Calculated properties

r2SCAN+rVV10 predicts that ordered Mg₀.₅Cd₂.₅PCl₃ (space group P3̄m1) has a 4d-projected electron count per Cd site in the occupied bands of 10, a Cd 4d-band center vs. VBM (occupied states) of -7.28 eV, a 3p-projected electron count per P site in the occupied bands of 4.6, a P 3p-band center vs. VBM (occupied states) of -0.86 eV, a 3p-projected electron count per Cl site in the occupied bands of 5.7 and a Cl 3p-band center vs. VBM (occupied states) of -2.64 eV.